First-principles data

At the DFT (r2SCAN) level, quaternary Heusler MnRhCoSn [F-43m] shows a second-order elastic constant C12 of 135.6 GPa, a second-order elastic constant C44 of 106.2 GPa, a largest atomic spin magnetic moment of 3.752 μ_B, a Poisson's ratio ν_H in the Hill approximation of 0.303, a polycrystalline longitudinal elastic wave velocity v_l of 5.250 km/s and a v_t (polycrystal) of 2.789 km/s.

According to GFN1-xTB (tight binding), ordered Ga0.25Al0.75Sb0.25As0.75 [P3m1] (+1.2% biaxial strain in the (0001) plane) has an atomic volume of 23.6 Å3/atom.

At the hybrid DFT (HSE06) level, RuB [Immm] shows a theoretical band gap of 0.00 eV.

At the MACE-MPA-0 (machine-learned potential) level, ordered Ge1.5Si1.5C4 [R3m] shows a second-order elastic constant C44 of 107.7 GPa, a Poisson's ratio ν_H in the Hill approximation of 0.260, a Vickers hardness (empirical model) of 17.18 GPa, a polycrystalline longitudinal elastic wave velocity v_l of 8.909 km/s, a v_t (polycrystal) of 5.078 km/s and a Debye temperature (elastic) of 762.4 K.

According to EV93, Cr2Ta5 [R-3m] (on the lattice of Ta5Mo2) has a density of states N(E) averaged over approximately E_F ± 0.2 eV of 1.109 states/eV per atom.

At the DFT (PBEsol) level, Cd3Ag3Mg2 [P-6m2] shows an enthalpy of formation of -0.15 eV/atom.

According to PET-OMat-S (machine-learned potential), ordered Ge0.75Sn0.25Se0.5Te0.5 [P4mm] has a frequency of the lowest Γ-point optical mode (negative values denote imaginary frequencies) of -83.41 cm^-1.

At the DFT-LDA level, Cd6S5Se [C222] (remark: doubtful: it includes the strain energy of another functional's geometry) shows an enthalpy of formation of -0.64 eV/atom.